Calculated properties

When an isolated sheet of CrSBr (Pmmn, no. 59) (1-layer) is calculated with DFT (LDA), the net moment is 1.00 μB/atom.
We ran DFT (PBE) on ZnGeN2(11-20) (P3m1, no. 156) (6.4 Å thick) and found that its mean distance to the nearest neighbour is 1.866 Å, its distance between the film's outermost nuclei is 5.251 Å and its shortest distance between two atoms is 1.769 Å.
When a Cr substitutional on vanadium (Cr_{V}) in β1-V2H (1/24 substitution) is calculated with DFT (PBE), the substitution energy is 0.18 eV.
We ran DFT (r2SCAN) on a neutral N vacancy (site 8 of 16) in Si2GeN4 (P1) (28-atom cell) and found that its net spin moment of the cell is 1 μB and its largest spin moment on one atom is 0.164 μB.
When CdSiP2(11-20) (R3m, no. 160) (3.9 Å thick) is calculated with SevenNet-0 (machine-learned potential), the surface energy is 0.20 J/m2.
We ran DFT (LDA) on Al2TaNbO8 (Cm) and found that its mean electron mass is 2.67 m_e.
When an Al substitutional on Mo (AlMo) in TaMoS2Se2 (P3m1, no. 156) (1/4 substitution) is calculated with PBE+D3(BJ), the density of states within about 0.4 eV of the Fermi level is 0.576 states/eV per atom.
We ran DFT (LDA) on ordered Sn0.5Ge0.5O2 (I4_1md, no. 109) (remark: doubtful: it includes the strain energy of another functional's geometry) and found that its energy of formation is -1.99 eV/atom.
When SnSi2Ge3(11-20) (P3m1, no. 156) (H-terminated 6.1 Å slab) is calculated with PET-OMAD-S (machine-learned potential), the surface energy relative to the bulk and H2 molecules is 0.217 J/m².
We ran DFT (PBE) on a neutral Al-site vacancy (VAl) (site 2 of 2) in ScGaAlN3 (P3m1, no. 156) (36-atom cell, μ_i = μ_i(pure element)) (remark: doubtful: a reported test of magnetic order or of stability may not show what is said of it) and found that its defect formation energy is 7.74 eV.
When a Ge substitutional on B (GeB) in Li3BS3 (Pnma, no. 62) (1/4 substitution) is calculated with DFT (PBEsol), the net spin moment of the cell is 1 μB and the largest spin moment on one atom is 0.155 μB.
When ordered Al1.5Ga0.5NP (Pm, no. 6) is calculated with HSEsol, the calculated band gap is 0.51 eV.
When ordered Zr0.5Ti0.5C (R-3m, no. 166) is calculated with DFT (LDA), the density of states within about 0.2 eV of the Fermi level is 0.154 states/eV per atom and the mean Fermi velocity is 5.450 10⁵ m/s.
We ran PBE+D4 on La substituting for Ca in C15 CaAl2 (Fd-3m) (25% La) and found that its density of states within about 0.4 eV of the Fermi level is 0.515 states/eV per atom.
We ran DFT (LDA) on an Ag substitutional on Ru (AgRu) in RuNiSi4 (P4/mmm, no. 123) (1/4 substitution) (remark: doubtful: it includes the strain energy of another functional's geometry) and found that its substitution energy is 2.16 eV.
When the (111) surface of YPb3 (Pm-3m) (8.5 Å film) is calculated with DFT (PBE), the work function is 3.74 eV.
We ran PET-OMAD-S (machine-learned potential) on ordered MgTe0.125S0.375Se0.5 (R-3m, no. 166) and found that its shear modulus (Hill average) is 41.98 GPa, its Young's modulus (Hill average) is 103.4 GPa, its elastic constant C11 is 119.6 GPa, its elastic constant C12 is 35.75 GPa, its elastic constant C13 is 37.25 GPa and its elastic constant C33 is 117.1 GPa.
When ZrTi2N2O (I4mm) is calculated with DFT (PBEsol), the volume is 10.3 Å³/atom.
We ran DFT (PBE) on NiSi2(110) (Fm-3m, no. 225) (7.7 Å thick) and found that its density of states within about 0.2 eV of the Fermi level is 0.278 states/eV per atom.
When a sheet of SnSb2Se2Te2 (R3m) (1 layer) is calculated with PBE+D3(BJ) (remark: doubtful), the ionization energy is 5.02 eV.
When ordered Ta0.5Nb0.5(010) (Cmmm, no. 65) (13.9 Å thick) is calculated with PET-OMAD-S (machine-learned potential), the surface energy is 2.30 J/m2.
When PdSe2 (Pa-3) is calculated with vdW-DF2, the density of states within about 0.4 eV of the Fermi level is 0.637 states/eV per atom.
When FeCoB (Fmmm, no. 69) is calculated with DFT (PBEsol), the density of states within about 0.4 eV of the Fermi level is 0.879 states/eV per atom, the spin polarisation near the Fermi level is -25.84 % and the largest spin moment on one atom is 1.742 μB.
We ran DFT (PBE) on rock-salt PbS(001) (Fm-3m, no. 225) (5.9 Å thick) and found that its ionization energy is 4.26 eV. When PbS (Fm-3m) is measured, the ionisation energy is 5 eV (photoemission threshold).